DFT results

According to DFT-HSE06, Al on Ga's site next to a vacancy of Ga in wurtzite GaN in P63mc (charge -1, spin 1, about C1 symmetry, nucleus: Ga with 4 N at 1.92 to 1.96 Å, 1.92 Å from the atom with the most spin, the 3rd highest in isotropic coupling's size of 3 such) has a C_Q(⁶⁹Ga) of 10.9 MHz, a η_EFG of 0.07, an integrated spin magnetization in the atom's Voronoi volume of -0.004 electrons, a s-projected spin magnetization within the atom's PAW sphere of -0.006 electrons, a p-orbital spin population in the atom's PAW sphere of -0.011 electrons and an integrated d spin density inside the atomic PAW sphere of 0.009 electrons.